According to PBEsol on HSE06 geometries, the hafnium–fluorine complex (Hf(In)–Fᵢ) in bixbyite In₂O₃ (Ia3̄, no. 206) (charge +1, spin 1/2, on the In site with 6 O at a mean 2.19 Å, about C1 symmetry, nucleus: In with 6 O at 2.11 to 2.24 Å, 4.61 Å from the atom with the most spin) (remark: a lower, rearranged state exists; the isotropic part lacks core polarization) has an isotropic part of the ¹¹⁵In hyperfine interaction of -43.8 MHz and a ¹¹⁵In anisotropic HF coupling A_aniso (A∥ = A_iso + 2A_aniso) of 2.45 MHz.